{"compound": "InGaS3", "space_group": "P6_1, hexagonal", "system": "+2% (0001) biaxial strain, out-of-plane dimension fixed", "method": "r2SCAN meta-GGA", "CBM effective mass [m_0]": 0.26}
{"compound": "Ruddlesden-Popper strontium orthostannate", "space_group": "I4/mmm, tetragonal", "system": "under an applied pressure of 3 GPa", "method": "r2SCAN meta-GGA", "CBM effective mass [m_0]": 0.37}
{"compound": "C14H6Br2O2", "space_group": "P-1, triclinic", "system": "under an applied pressure of 6 GPa", "method": "DFT-LDA", "remark": "doubtful", "CBM effective mass [m_0]": 1.69}
{"compound": "CaZrSeO6", "space_group": "P312, trigonal", "method": "GGA-PBEsol", "CBM effective mass [m_0]": 0.55}
{"compound": "In4Ga2Se5S", "space_group": "P3m1, trigonal", "method": "rev-vdW-DF2", "remark": "doubtful: the gap is so narrow that the bands may be inverted", "CBM effective mass [m_0]": 0.06}
{"compound": "Ba2CaTe3", "space_group": "P-3m1, trigonal", "method": "vdW-DF-cx", "CBM effective mass [m_0]": 0.31}
{"compound": "NbSeSH", "space_group": "R3m", "system": "-4.5% uniaxial strain along [11-20]", "method": "r2SCAN+D3(BJ)", "remark": "doubtful", "CBM effective mass [m_0]": 0.68}
{"compound": "BaSiP2O8", "space_group": "C2/m, monoclinic", "system": "(001)-plane biaxial strain: -0.8%", "method": "GGA-PBEsol", "CBM effective mass [m_0]": 0.51}
{"compound": "Be2Ge2P3Bi", "space_group": "C2, monoclinic", "method": "WC", "remark": "doubtful: the gap is so narrow that the bands may be inverted", "CBM effective mass [m_0]": 0.30}
{"compound": "C2H9N4O4P", "space_group": "Cc, monoclinic", "method": "HISS", "remark": "doubtful", "CBM effective mass [m_0]": 2.97}
{"compound": "Ba3ZnP2O", "space_group": "P4/mmm, tetragonal", "system": "under an applied pressure of 1.5 GPa", "method": "r2SCAN meta-GGA", "CBM effective mass [m_0]": 0.47}
{"compound": "Ga2SeTe2", "space_group": "Imm2, orthorhombic", "method": "r2SCAN meta-GGA", "remark": "doubtful", "CBM effective mass [m_0]": 0.16}